Within HISS+SOC, BaCa (Fd-3m) (on the lattice of BaSr) is found to have a calculated electronic band gap of 0.00 eV.